DFT results

crystal & space group & method & result \\
\hline
Rb3TiBr7 & Cm & r²SCAN+rVV10 & m_h* along [101] 2.5 m_0; hole effective mass along b 8.6 m_0; hole mass m_h at 4 degrees from [10−1] 9.8 m_0 \\
CsCaMnBr5 & C2/c & r²SCAN+U+rVV10 & hole effective mass at 9 degrees from the direction perpendicular to the bc plane 5.8 m_0; hole effective mass along b 6.8 m_0; hole effective mass m_h* at 9° from [001] 8.2 m_0 \\
BaAg2NpBr8 & P-1 & r²SCAN+rVV10 & hole effective mass m_h* at 6° from [001] 2.3 m_0; effective hole mass at 5 degrees from the direction perpendicular to the a–c plane 3.7 m_0; hole effective mass at 3 degrees from the crystallographic a direction 21 m_0 \\
Ca2SiS8O28 & P21/c & r²SCAN & m_h* along a 3.3 m_0 \\
C14H11BrO2S & P21 & r²SCAN+rVV10 & m_h* along a 2.5 m_0 \\
Fr2BeH4 & Pnma & r²SCAN & hole effective mass along b 2.2 m_0; hole effective mass along the c axis 4.4 m_0; m_h* along a 4.5 m_0 \\
Lu7YO12 & I212121 & r²SCAN & hole effective mass along b 3.8 m_0; m_h* along a 3.9 m_0; hole effective mass along the c axis 4.9 m_0 \\
BaSr3Sb2O & I4mm & r²SCAN+rVV10 & m_h* (ab plane) 0.25 m_0; hole effective mass along the c axis 9.7 m_0 \\
Bi2CdGeO6 & Pbcn & r²SCAN & hole effective mass along the c axis 1.3 m_0; hole effective mass along b 6.4 m_0; m_h* along a 6.5 m_0 \\
Tl2PmDyS4 & P2/m & r²SCAN+rVV10 & m_h* (⊥ ab plane) 0.21 m_0; hole effective mass along b 0.55 m_0; m_h* along a 0.55 m_0 \\
PbTiO3 & P21/m & r²SCAN+rVV10 & hole effective mass at 4 degrees from the direction perpendicular to the bc plane 1.1 m_0; hole effective mass along b 1.2 m_0; hole effective mass m_h* at 4° from [001] 2.1 m_0 \\
CaTiF6 & R-3 & r²SCAN & m_h* (ab plane) 16 m_0; hole effective mass along the c axis 16 m_0 \\
Ag2HfCl6 & P-31m & r²SCAN+rVV10 & m_h* (ab plane) 2.8 m_0; hole effective mass along the c axis 6.7 m_0 \\
LiAgCu2Br4 & I-42m & r²SCAN+rVV10 & m_h* (ab plane) 1.8 m_0; hole effective mass along the c axis 2.8 m_0 \\
C6H12Ga4O18P6 & P-1 & r²SCAN+rVV10 & hole mass m_h at 20 degrees from [111] 5.9 m_0; hole mass m_h at 6 degrees from [01−1] 9.2 m_0; hole effective mass at 30 degrees from the crystallographic a direction 20 m_0 \\
CsBiNb2O7 & Pmc21 & r²SCAN & hole effective mass along the c axis 4.8 m_0; hole effective mass along b 4.9 m_0 \\